HfNb<sub>31</sub>Ge<sub>15</sub>B in Cm by r2SCAN meta-GGA -> theoretical density 8.47 g/cc, E<sub>hull</sub> (compound itself excluded from the hull) 22 meV/atom, energy of cohesion 6.14 eV/atom, electronic DOS g(E<sub>F</sub>) 0.36 per eV per atom
potassium trivanadate in Pc by r2SCAN+rVV10 -> theoretical density 2.73 g/cc, E<sub>hull</sub> (compound itself excluded from the hull) 47 meV/atom, energy of cohesion 5.72 eV/atom
HgSe<sub>3</sub> in C2 by r2SCAN+rVV10 -> theoretical density 6.88 g/cc, E<sub>hull</sub> (compound itself excluded from the hull) 35 meV/atom, energy of cohesion 2.30 eV/atom
Ba3In2Sn2Br2 in P63/mmc by r2SCAN+rVV10 -> theoretical density 5.45 g/cc, E<sub>hull</sub> (compound itself excluded from the hull) 40 meV/atom, energy of cohesion 3.72 eV/atom, electronic DOS g(E<sub>F</sub>) 0.05 per eV per atom
MgSb<sub>6</sub> in P-31m by r2SCAN+rVV10 -> theoretical density 5.14 g/cc, E<sub>hull</sub> (compound itself excluded from the hull) 184 meV/atom, energy of cohesion 2.59 eV/atom, electronic DOS g(E<sub>F</sub>) 0.21 per eV per atom
KCaY(PO4)2 in P64 by r2SCAN meta-GGA -> theoretical density 3.40 g/cc, E<sub>hull</sub> (compound itself excluded from the hull) -3 meV/atom, energy of cohesion 5.90 eV/atom
Ca<sub>7</sub>AgAl<sub>17</sub>Se<sub>32</sub> in P1 by r2SCAN meta-GGA -> theoretical density 3.82 g/cc, E<sub>hull</sub> (compound itself excluded from the hull) 42 meV/atom, energy of cohesion 4.08 eV/atom
Ba2HgTe2 in P4/nmm by r2SCAN+rVV10 -> theoretical density 6.15 g/cc, E<sub>hull</sub> (compound itself excluded from the hull) 69 meV/atom, energy of cohesion 3.64 eV/atom
Nb<sub>3</sub>Hg<sub>2</sub>B<sub>4</sub> in P-3m1 by r2SCAN meta-GGA -> theoretical density 10.29 g/cc, E<sub>hull</sub> (compound itself excluded from the hull) 136 meV/atom, energy of cohesion 5.51 eV/atom, electronic DOS g(E<sub>F</sub>) 0.41 per eV per atom
TlRhO3 in Pnma by r2SCAN meta-GGA -> theoretical density 10.10 g/cc, E<sub>hull</sub> (compound itself excluded from the hull) 58 meV/atom, energy of cohesion 4.03 eV/atom
IrCu<sub>3</sub>H in Imma by r2SCAN meta-GGA -> theoretical density 12.29 g/cc, E<sub>hull</sub> (compound itself excluded from the hull) 66 meV/atom, energy of cohesion 4.16 eV/atom, electronic DOS g(E<sub>F</sub>) 0.41 per eV per atom
AuIn<sub>3</sub>As<sub>2</sub>Te<sub>2</sub> in P-4m2 by r2SCAN meta-GGA -> theoretical density 6.36 g/cc, E<sub>hull</sub> (compound itself excluded from the hull) 28 meV/atom, energy of cohesion 2.95 eV/atom, electronic DOS g(E<sub>F</sub>) 0.01 per eV per atom
Ti2Sn in P63/mmc by r2SCAN meta-GGA -> theoretical density 6.52 g/cc, E<sub>hull</sub> (compound itself excluded from the hull) 13 meV/atom, energy of cohesion 4.58 eV/atom, electronic DOS g(E<sub>F</sub>) 0.26 per eV per atom
Ba<sub>7</sub>Ca<sub>8</sub>Pd(O<sub>2</sub>)<sub>16</sub> in P1, non-spin-polarized by PBE0 -> theoretical density 4.38 g/cc
CsTa2Se4 in P-6m2 by r2SCAN meta-GGA -> theoretical density 6.95 g/cc, E<sub>hull</sub> (compound itself excluded from the hull) 7 meV/atom, energy of cohesion 4.95 eV/atom
Al<sub>35</sub>NbN<sub>36</sub> in P3m1 by r2SCAN meta-GGA -> theoretical density 3.38 g/cc, E<sub>hull</sub> (compound itself excluded from the hull) 50 meV/atom, energy of cohesion 5.80 eV/atom
AlThF<sub>7</sub> in P2<sub>1</sub>2<sub>1</sub>2<sub>1</sub> by r2SCAN meta-GGA -> theoretical density 5.22 g/cc, E<sub>hull</sub> (compound itself excluded from the hull) 43 meV/atom, energy of cohesion 5.89 eV/atom
orthorhombic germanium selenide by r2SCAN+rVV10 -> theoretical density 5.32 g/cc, E<sub>hull</sub> (compound itself excluded from the hull) 29 meV/atom, energy of cohesion 3.59 eV/atom; vs measured: density = 5.6 g/cm³, cohesive energy = 642 kJ/mol (heats of formation)
Sc<sub>6</sub>Ti<sub>21</sub>C<sub>26</sub> in R-3m by r2SCAN meta-GGA -> theoretical density 4.57 g/cc, energy of cohesion 6.89 eV/atom, electronic DOS g(E<sub>F</sub>) 0.219 per eV per atom
LiAgGa<sub>2</sub>O<sub>4</sub> in Pc by r2SCAN meta-GGA -> theoretical density 5.39 g/cc, E<sub>hull</sub> (compound itself excluded from the hull) 72 meV/atom, energy of cohesion 4.43 eV/atom
TbCuSeS in P2<sub>1</sub>/c by HSE06 hybrid DFT -> theoretical density 6.99 g/cc, E<sub>hull</sub> (compound itself excluded from the hull) -6 meV/atom
Ba<sub>3</sub>Sr<sub>2</sub>V<sub>3</sub>O<sub>13</sub> in P-3 by r2SCAN meta-GGA -> theoretical density 4.55 g/cc, energy of cohesion 5.95 eV/atom
Ag2Al2TeS3 in C2 by r2SCAN+rVV10 -> theoretical density 4.45 g/cc, E<sub>hull</sub> (compound itself excluded from the hull) 70 meV/atom, energy of cohesion 3.94 eV/atom
KMgTeCl in P21/c by r2SCAN+rVV10 -> theoretical density 3.15 g/cc, E<sub>hull</sub> (compound itself excluded from the hull) 11 meV/atom, energy of cohesion 3.28 eV/atom